Simulation summary

aminated monoclinic HfO2(001) with 3.8 × 10¹⁴ cm⁻² bridging NH2 and 3.8 × 10¹⁴ cm⁻² bridging OH, reaction C4H9S* + H* → BuSH at a full inhibitor layer of butanethiol (bound by BuSH + NH2* → C4H9S* + NH3; 3.8 per nm²), in-plane cell area 1.06 nm² by transition-state theory on rev-vdW-DF2//r2SCAN+rVV10 (remark: r2SCAN+rVV10 missed its lab check on layers' densities and losses; a lower path may exist; the slab has a lower form) → forward Arrhenius activation energy at 250 °C 0.85 eV, log10 of the forward reaction rate constant in s⁻¹, T = 250 °C 5.4, log10 of the backward rate constant (s⁻¹) at 250 °C 8.2
amorphous Si3N4, surface groups: 4.3 NH2/nm² + 4.3 NH/nm², reaction N-H* + Hf(NMe2)4 → N-Hf(NMe2)3* + HNMe2 (Hf(NMe2)4 = tetrakis(dimethylamido)hafnium) at a full inhibitor layer of benzoic acid (bound by PhCOOH + NH2* → C7H5O2* + NH3; 4.3 per nm²), less one molecule per cell,, 1.16 nm² surface unit cell, gas-phase pressure of 10 Pa by transition-state theory on HSE06-D3(BJ)//r2SCAN+rVV10 (remark: not checked against measurements; a higher saddle may lie on the way; its edge-sharing tetrahedra may be unusually reactive; one patch of a glass that a learned potential made; the slab has a lower form; with estimated vibrations) → Arrhenius parameter Ea for the rate constant from the adsorbed state at 250 °C 3.98 eV, log10(k/s⁻¹) from the adsorbed state at 250 °C -29.7, log10 of the backward rate constant (s⁻¹) at 250 °C 7.8, log10 of the reactive sticking coefficient at 250 °C -42.0
O-covered TiN(111) (1 ML O in the sites the next N layer would occupy), 1/3 of the O carrying H, reaction O-H* + Mo(NtBu)2(NMe2)2 → O-Mo(NtBu)2(NMe2)* + HNMe2 (with further changes of bonds; Mo(NtBu)2(NMe2)2 = bis(tert-butylimido)bis(dimethylamido)molybdenum), in-plane cell area 1.62 nm² by RPBE//r2SCAN+rVV10 (remark: not checked against measurements; other bonds change too) → energy of the separated products relative to the separated reactants -0.24 eV
amorphous Al2O3 with 7.2 OH per nm², reaction C10H23Si* + H2 → C10H24Si + H* at a full inhibitor layer of (dimethylamino)dimethyl(octyl)silane (bound by SiMe2(nOct)(NMe2) + H* → SiC10H23* + C2H7N; 2.7 per nm²), 1.11 nm² cell, gas at 10 Pa by transition-state theory on r2SCAN+rVV10 (remark: this method missed its lab check on layers' densities and losses; a lower path may exist; crowded by its periodic images; includes a surface proton's move; one patch of a glass that a learned potential made; other bonds change too; the loss may only thin the layer; the slab has a lower form; with estimated vibrations) → common logarithm of the net per-site reaction rate in s⁻¹ at 150 °C, competition from other reactions ignored -24.9, common logarithm of the net per-site reaction rate in s⁻¹ at 250 °C, competition from other reactions ignored -19.7, common logarithm of the net per-site reaction rate in s⁻¹ at 350 °C, competition from other reactions ignored -16.2, common logarithm of the net per-site reaction rate in s⁻¹ at 450 °C, competition from other reactions ignored -13.6
clean (110) surface of tungsten, reaction [C4H9S]* + HfCp2Cl2 → Cl* + [C4H9S]Hf(C5H5)2Cl (HfCp2Cl2 = dichlorobis(cyclopentadienyl)hafnium) at a full inhibitor layer of butanethiol (bound by BuSH → C4H9S* + ½ H2; 6.1 per nm²), less one molecule per cell,, 1.48 nm² surface unit cell, gas-phase pressure of 10 Pa by transition-state theory on optB88-vdW//r2SCAN+rVV10 (remark: not checked against measurements; from a constrained structure, not a true saddle; the reference layer relaxed to a lower form; with estimated vibrations) → log10(k/s⁻¹) from the adsorbed state at 250 °C -37.2
α-cristobalite SiO2(101) with 4.9 NH2 per nm², reaction N-H* + Hf(MeCp)2Me(OMe) → N-Hf(MeCp)2Me* + MeOH (Hf(MeCp)2Me(OMe) = methoxo(methyl)bis(methylcyclopentadienyl)hafnium), 1.63 nm² cell, gas at 10 Pa by transition-state theory on r2SCAN+rVV10 (remark: this method missed its lab check on sticking probabilities; the slab has a lower form; the surface is metastable, as it has a lower form) → common logarithm of the net per-site reaction rate in s⁻¹ at 150 °C, competition from other reactions ignored -8.3, common logarithm of the net per-site reaction rate in s⁻¹ at 250 °C, competition from other reactions ignored -7.5, common logarithm of the net per-site reaction rate in s⁻¹ at 350 °C, competition from other reactions ignored -7.1, common logarithm of the net per-site reaction rate in s⁻¹ at 450 °C, competition from other reactions ignored -6.7
bare Cu(111), reaction Hf(NMe2)4 → C8H23HfN4* + H* (by C-H scission; Hf(NMe2)4 = tetrakis(dimethylamido)hafnium) at a full inhibitor layer of isopropanol (bound by iPrOH → C3H7O* + ½ H2; 3.4 per nm²), 1.48 nm² cell by r2SCAN+rVV10 (remark: not checked against measurements) → ΔETS (vs. separated reactants) 0.58 eV, activation barrier from the adsorbed state 1.23 eV, reaction energy from the separated reactants to the adsorbed products 0.32 eV
Cl-terminated Si(100)-(2×1), one Cl per surface dimer atom, (1-ethyl-1,4-cyclohexadiene)(ethylbenzene)ruthenium adsorbed, in-plane cell area 1.18 nm² by transition-state theory on HSE06-D3(BJ)//r2SCAN+rVV10 (remark: not checked against measurements; an electron probably moves on adsorption; crowded by its periodic images; its electronic state is in doubt) → activation energy for molecular desorption from the Arrhenius equation at 250 °C 0.63 eV, base-10 logarithm of the rate constant for desorption of the intact molecule in s⁻¹ at 150 °C 10.6, base-10 logarithm of the rate constant for desorption of the intact molecule in s⁻¹ at 250 °C 12.0, base-10 logarithm of the rate constant for desorption of the intact molecule in s⁻¹ at 350 °C 13.0